Calculated properties

- monoclinic CaPTe<sub>3</sub> [P2<sub>1</sub>/c]: r²SCAN+rVV10 nearest neighbours (P–P) 2.24 Å, nearest neighbours (P–Te) 2.43 Å, nearest neighbours (Ca–Te) 3.19 Å
- monoclinic K<sub>2</sub>PuI<sub>4</sub>Cl<sub>2</sub> [C2/m]: r²SCAN+rVV10 hole mass (along b) 0.60 m_e, hole mass (at 5° from c) 1.1 m_e, hole mass (at 5° from the normal to the bc plane) 6.8 m_e
- tetragonal Fe<sub>2</sub>NiPd<sub>9</sub> [P4/mmm]: r2SCAN states at the Fermi level 0.77 per eV per atom
- monoclinic ZnNiTe<sub>3</sub>O<sub>8</sub> [C2]: r²SCAN+U energy of formation -1.30 eV/atom
- hexagonal MnNb<sub>3</sub>Se<sub>6</sub> [P6<sub>3</sub>22]: r²SCAN with spin–orbit coupling orbital moments (spins along c, Mn) 0.008 μB, orbital moments (spins along a, Mn) 0.017 μB
- orthorhombic LaIr<sub>2</sub>Ga<sub>3</sub> [Cmcm]: r2SCAN permittivity at 633 nm (ε1) -4.8, permittivity at 633 nm (ε2) 16
- monoclinic Gd<sub>4</sub>N<sub>2</sub>S<sub>3</sub> [C2/m]: HSE06 computed band gap 2.22 eV
- triclinic CuNb<sub>2</sub>O<sub>6</sub> (copper(II) niobate) [P-1]: HSE06 sizes of the largest moments within atomic spheres (Cu) 0.76 μB
- rhombohedral ordered K<sub>0.5</sub>Na<sub>0.5</sub>I [R-3m]: r²SCAN+rVV10 electron density of states mass 0.31 m_e, effective density of conduction states at 300 K 4.3e+18 per cm³, distance to the next conduction band 1.25 eV, hole mass 2.3 m_e, hole density of states mass 4.2 m_e, effective density of valence states at 300 K 2.2e+20 per cm³
- tetragonal Th<sub>2</sub>RuIr<sub>3</sub>Si<sub>4</sub> [P-4m2], 193Ir Mössbauer resonance: r2SCAN mean isomer shift against Ir metal 0.89 mm/s
- orthorhombic GdPoAt [Pmmn]: r²SCAN+rVV10 net moment 0.00 μB/atom
- tetragonal BaRhSn<sub>5</sub> [P4/mmm]: r2SCAN mean Bader charge (Ba) 1.11 e, mean Bader charge (Rh) -0.84 e, mean Bader charge (Sn) -0.05 e